Q: What does DFT (PBEsol) give for Fe3As2O8 [P-1] (+2% biaxial strain in the (001) plane)?
A: The density of states within about 0.4 eV of the Fermi level is 0.535 states/eV per atom, the spin polarisation near the Fermi level is -98.35 %, the largest spin moment on one atom is 3.445 μB, the energy relative to the unstrained cell is 4.952 meV/atom and the mean in-plane stress, positive in tension is 3.182 GPa.

Q: What does DFT (PBEsol) give for a 2D sheet of S2 Sn1?
A: The lowest optical phonon at the zone centre (negative if imaginary) is 194.8 cm⁻¹.

Task: estimate the rSCAN result for Pd1 Sb1 Se1 [P2<sub>1</sub>3, cubic].
Answer: density of states within about 0.4 eV of the Fermi level 0.399 states/eV per atom

Task: estimate the r2SCAN meta-GGA result for Co6 Ge1 Mn5 [Immm, orthorhombic].
Answer: net moment 1.75 μB per atom